DFT results

| formula | space group | system | functional | remark | result |
|---|---|---|---|---|---|
| Ca2Sc8Pt9 | I4/mmm | - | DFT (r2SCAN) | - | E_f -1.21 eV atom⁻¹ |
| Fe5Co2Ga | P4/mmm | - | DFT (r2SCAN) | the magnetic order is undecided | highest magnetic moment on any atom 3.07 μB; spontaneous magnetization 2.09 T; absolute spin polarisation at the Fermi level 50 %; min(E_non-FM) − E_FM 0.0 meV per magnetic atom |
| Sr10As2Se7 | C2/m | - | DFT (r2SCAN) | - | mass per unit volume 4.31 g/cc; cohesive energy 4.26 eV atom⁻¹ |
| La2ZnO4 | P4_2/ncm | - | hybrid DFT (HSE06) | - | computed direct band gap 3.26 eV; computed SOC-corrected band gap 3.26 eV; mass per unit volume 6.87 g/cc; energy relative to competing phases 89 meV atom⁻¹ |
| Au3VTe4 | P-43m | interstitial H | the study of a defect (r²SCAN+rVV10, against HSE06's band edges) | - | E_form (mid-gap Fermi level, growth conditions favoring the defect) 1.09 eV |
| Ga2GeO5 | Pnnm | - | hybrid DFT (HSE06) | - | minimum vertical separation between the two lowest conduction bands near the CBM (HSE06, up to 5 eV) 2.75 eV |
| CsZr4N5 | R3m | - | r²SCAN+rVV10 | - | net spin moment 0.00 Bohr magnetons per atom |
| Mg2Zn3As2Te2 | P-42_1m | neutral Te vacancy | r²SCAN+rVV10 | - | change in net spin moment caused by a single vacancy 0.00 μB |
| V5Mn4Fe2(112) surface | I4/mmm | - | DFT (r2SCAN) | - | surface energy 2.48 J m⁻² |
| TiTaReIn | P4/nmm | - | DFT (r2SCAN) | - | atomic volume 18.1 Å³ per atom |
| CoOs4Ir4Au | P-3m1 | - | DFT (r2SCAN) | the magnetic order is undecided | net spin moment 0.00 Bohr magnetons per atom |
| Sm3NiAl3Si2(11-21) surface | P-62m | non-spin-polarized | DFT (r2SCAN) | - | surface energy 1.27 J m⁻² |
| Ac3Te2Se2 | I2_13 | - | r²SCAN+rVV10 | - | E_f -2.06 eV atom⁻¹ |
| hexagonal Pd2Ge | P-62m | - | DFT (r2SCAN) | - | incompressibility 168 GPa |
| LiCuO2 | C2/m | - | r²SCAN+U+rVV10 | - | atomic volume 9.5 Å³ per atom |
| RuOsP4 | P2/m | - | the study of doping limits (r²SCAN+rVV10, against HSE06's band edges) | - | E_F − E_V at the p-type doping limit -0.49 eV; n-type Fermi-level pinning position below the conduction band edge -0.58 eV |